DFT results

According to r2SCAN+rVV10 and r2SCAN, Ba4Si2Te5Se3 (P1) has a largest longitudinal e of 0.09 C/m², a largest longitudinal d of 2.5 pC/N, a largest shear d of 4.2 pC/N, a size of hydrostatic d of 0.7 pC/N, a largest longitudinal g of 23.7 mV m/N and a largest thickness coupling k2 of 0.1 %. At the r2SCAN+rVV10 and r2SCAN level, BeCd3Se4 (P-43m) shows a largest longitudinal e of 0.18 C/m², a largest longitudinal d of 3.3 pC/N, a largest shear d of 5.7 pC/N, a size of hydrostatic d of 0.0 pC/N, a largest longitudinal g of 38.6 mV m/N and a largest thickness coupling k2 of 0.4 %. At the r2SCAN meta-GGA level, FeSi4P4 (P1) shows a largest longitudinal e of 0.25 C/m², a largest longitudinal d of 1.4 pC/N, a largest shear d of 2.4 pC/N, a size of hydrostatic d of 1.1 pC/N, a largest longitudinal g of 8.5 mV m/N and a largest thickness coupling k2 of 0.2 %. At the r2SCAN meta-GGA level, La3AuGeS7 (P63) shows a largest longitudinal e of 0.50 C/m², a largest longitudinal d of 9.4 pC/N, a largest shear d of 12.9 pC/N, a size of hydrostatic d of 1.6 pC/N, a largest longitudinal g of 60.6 mV m/N and a largest thickness coupling k2 of 1.6 %.